Task: estimate the revPBE result for Ge4S2TeSe in Pc.
Answer: m_h* (harmonic average over directions) 0.247 mₑ

Q: What does PBE+D3(BJ) give for GaS in R-3m?
A: The m_h* (harmonic average over directions) is 0.389 mₑ.

Q: What does DFT-PBE give for orthorhombic Li4Bi2NbSbO12 in Imm2 (remark: doubtful)?
A: The m_h* (harmonic average over directions) is 3.499 mₑ.

Q: What does DFT-PBE give for rhombohedral Hf2N2ClBr in R3m?
A: The m_h* (harmonic average over directions) is 1.125 mₑ.

Task: estimate the GLLB-SC result for tetragonal Cd2SiGeAs4 in I-4.
Answer: m_h* (harmonic average over directions) 0.084 mₑ

Q: What does DFT (r2SCAN) give for Li2GaAlO4 in C2/m?
A: The m_h* (harmonic average over directions) is 1.196 mₑ.

Task: estimate the DFT-PBE result for triclinic Li8SeS3O16 in P1 (remark: doubtful).
Answer: m_h* (harmonic average over directions) 7.888 mₑ

Q: What does TPSS give for Mg6AsP2Br3 in R32?
A: The m_h* (harmonic average over directions) is 0.596 mₑ and the enthalpy of mixing ΔH_mix from the P-6m2 end members Mg2PBr and Mg2AsBr is -1.026 meV/atom.

Task: estimate the mBJ result for monoclinic ScIn2AlN4 in P2/m.
Answer: m_h* (harmonic average over directions) 0.529 mₑ

Task: estimate the optB88-vdW result for tetragonal Ba2BiNbO6 in I4/m.
Answer: m_h* (harmonic average over directions) 0.416 mₑ

Task: estimate the DFT (LDA) result for trigonal MgCdZnO3 in P3m1 (remark: doubtful).
Answer: m_h* (harmonic average over directions) 1.156 mₑ

Q: What does DFT-PBE give for orthorhombic Li2Ag2SO in Immm?
A: The m_h* (harmonic average over directions) is 0.936 mₑ, the Voigt–Reuss–Hill shear modulus is 9.41 GPa, the Hill Young's modulus E_H is 26.41 GPa, the frequency of the highest optical mode at Γ in the computed cell is 538.6 cm-1, the enthalpy of mixing ΔH_mix from the I4/mmm end members LiAgO and LiAgS is 17.74 meV/atom and the Poisson's ratio ν_H in the Hill approximation is 0.403.

Task: estimate the DFT-PBE result for YSc2InN4 in I-4m2.
Answer: m_h* (harmonic average over directions) 0.408 mₑ, Voigt–Reuss–Hill shear modulus 117.8 GPa, Hill Young's modulus E_H 288.8 GPa, elastic tensor component C11 308.4 GPa and elastic tensor component C12 106.1 GPa

Task: estimate the r2SCAN+D3(BJ) result for AgBiOCl2 in Cmcm (remark: doubtful: differences from other cells or methods may come from unequal k-meshes, smearings or other settings).
Answer: m_h* (harmonic average over directions) 2.088 mₑ

Task: estimate the PW91 result for cubic CuAg3Br4 in P-43m.
Answer: m_h* (harmonic average over directions) 0.630 mₑ

Task: estimate the DFT-PBE result for monoclinic K4Na2Al2AsP3 in Cm (remark: doubtful).
Answer: m_h* (harmonic average over directions) 2.677 mₑ

Q: What does PBE+D3(BJ) give for a 2D sheet of monoclinic W2S3Se in Cm (2 ML)?
A: The m_h* (harmonic average over directions) is 0.949 mₑ.

Q: What does DFT-PBEsol give for monoclinic Pb4SSe2Te in C2/m (remark: doubtful)?
A: The m_h* (harmonic average over directions) is 0.106 mₑ.

Q: What does PBEsol+D3(BJ) give for NaLiMg2F6 in Amm2 (remark: doubtful)?
A: The m_h* (harmonic average over directions) is 2.207 mₑ.

Q: What does DFT-PBEsol give for ZnTlGaO4 in R3m?
A: The m_h* (harmonic average over directions) is 0.582 mₑ.

Q: What does DFT-PBE give for rhombohedral La2BiAlO6 in R-3?
A: The m_h* (harmonic average over directions) is 2.019 mₑ.

Task: estimate the DFT (LDA) result for trigonal BeZn5O6 in P31m.
Answer: m_h* (harmonic average over directions) 0.639 mₑ

Task: estimate the optB88-vdW result for Bi2S2Se in P2/m.
Answer: m_h* (harmonic average over directions) 0.177 mₑ

Q: What does DFT (LDA) give for orthorhombic In3Ga2P3As2 in Imm2?
A: The m_h* (harmonic average over directions) is 0.079 mₑ, the Voigt–Reuss–Hill shear modulus is 37.47 GPa and the Hill Young's modulus E_H is 95.81 GPa.

Q: What does RPBE give for Cd2HgS2Se in P3m1?
A: The m_h* (harmonic average over directions) is 0.162 mₑ.

Task: estimate the WC result for a 2D sheet of trigonal WSSe in P-3m1 (2 ML).
Answer: m_h* (harmonic average over directions) 1.242 mₑ

Q: What does optB86b-vdW+U give for orthorhombic BaPbSn2O6 in Pmm2 (remark: doubtful)?
A: The m_h* (harmonic average over directions) is 1.262 mₑ.

Task: estimate the GLLB-SC result for GaBP2 in P3m1.
Answer: m_h* (harmonic average over directions) 0.332 mₑ

Task: estimate the DFT-PBE result for monoclinic SnGe2O6 in C2 (remark: doubtful).
Answer: m_h* (harmonic average over directions) 5.036 mₑ

Task: estimate the PBE+D3(BJ) result for monoclinic Sn2S3Se in Cm (remark: doubtful).
Answer: m_h* (harmonic average over directions) 0.838 mₑ

Task: estimate the DFT (LDA) result for a 2D sheet of orthorhombic PbSn3O4 in Amm2 (2 ML).
Answer: m_h* (harmonic average over directions) 1.690 mₑ

Q: What does DFT (LDA) give for Sc3AlInN5 in Imm2?
A: The m_h* (harmonic average over directions) is 0.479 mₑ.